* an N dangling bond (backed by two Al and one Ga) with added F near the interface of Si3N4 on the polar faces of Al0.25Ga0.75N, 1.0 Å into the Al0.25Ga0.75N from interface 2, the N face, (000-1), of Al0.25Ga0.75N against Si3N4: r2SCAN (remark: one site in one model; the site was built around H, so may be tight; a lower structure may be missing; the passivant doesn't stay bonded at the defect; the defect moves or rebonds away from this site; its depth differs with its charge; not checked against measurements) ΔE_b (positive if bound) with respect to F_i 6.0 Å deep in the Al₀.₂₅Ga₀.₇₅N, E_F at midgap(Al₀.₂₅Ga₀.₇₅N) 1.61 eV, binding energy (positive if bound) relative to interstitial F 6.0 Å into the Al₀.₂₅Ga₀.₇₅N, Fermi level at the CBM of Al₀.₂₅Ga₀.₇₅N 1.50 eV